DFT results

formula; system; method; remark; log₁₀ of the net reaction rate per surface site (s⁻¹) at 150 °C, side reactions ignored; log₁₀ of the net reaction rate per surface site (s⁻¹) at 250 °C, side reactions ignored; log₁₀ of the net reaction rate per surface site (s⁻¹) at 350 °C, side reactions ignored; log₁₀ of the net reaction rate per surface site (s⁻¹) at 450 °C, side reactions ignored
product surface of O-H* + MoF6 → O-MoF5* + HF on methylated amorphous SiO2 (a model for SiOCH with 2.8 Si-CH3 and 1.4 OH per square nanometer); reaction MoF5* + H2 → MoHF4* + HF, 1.45 nm² periodic slab, gas held at 10 Pa; transition-state theory on r2SCAN+rVV10; "not checked against measurements; one patch of a glass that a learned potential made; the slab may have a lower form"; -16.1; -12.6; -10.2; -8.5